First-principles data

crystal & symmetry & system & functional & result \\
\hline
zinc-blende GeSi & F-43m & interstitial N, ordered model, charge -1 & DFT (r2SCAN) & shortest N–Si interatomic distance 1.70 Å; radial force constant of the shortest N–Si pair 21.1 eV/Å²; N–Si distance to the 2nd nearest Si atom 1.79 Å; k_stretch(N–Si) for the 2nd closest Si atom to N 10.7 eV/Å²; shortest N–Ge interatomic distance 1.92 Å; radial force constant of the shortest N–Ge pair 12.7 eV/Å² \\
beta-Si3N4 & P63/m & 2c (on the threefold axis) N site & DFT-PBEsol & N-Si bond length (3 nearest Si atoms) 1.73 Å; stretching force constant between nitrogen and each of its 3 nearest silicon atoms 16.2 eV/Å² \\